{"compound": "N replacing O near the interface of an amorphous SiO2 layer on amorphous InGaZnO4", "system": "layer: amorphous InGaZnO4, distance from interface 1: 1.3 Å, bonded atoms: 1 Ga + 2 In", "method": "DFT-HSE06", "remark": "one site in one model; the glass itself may hold the carrier; this method missed its lab check", "Fermi level above the amorphous InGaZnO4 VBM at which charge states 0 and -1 have equal formation energy [eV]": 2.16, "separation between the amorphous InGaZnO4 conduction-band edge and the 0/-1 trap level, E_C − E_t [eV]": 0.47, "Fermi level above the amorphous SiO2 VBM at which charge states 0 and -1 have equal formation energy [eV]": 2.53, "separation between the amorphous SiO2 conduction-band edge and the 0/-1 trap level, E_C − E_t [eV]": 4.94}